Crystal; Case; Theory; Remark; Log10 of the rate constant of the reaction from the adsorbed state in s⁻¹ (400 °C)
amorphous SiO2 with 4.1 OH/nm²; "reaction [C4H7O2]* + MoO2Cl2 → Cl* + [C4H7O2]MoO2Cl at a full inhibitor layer of butanoic acid (bound by nPrCOOH + OH* → C4H7O2* + H2O; 3.4 per nm²), 1.45 nm² surface unit cell, gas-phase pressure of 10 Pa"; transition-state theory on ωB97M-V//r2SCAN+rVV10; "not checked against measurements; one patch of a glass that a learned potential made; the slab has a lower form; with estimated vibrations"; -1.4